Computed values

Crystal  Case  Theory  Remark  Quadrupole coupling C_Q of ⁶⁷Zn [MHz]
amorphous indium zinc oxide with an atomic In:Zn ratio of 1:2  Zn atom (bonded to 5 O at 2.00 to 2.12 Å), defect-free, quenched sample 2  HSE06 on r2SCAN geometries  such values missed their lab check; a learned potential made the glass  -7.6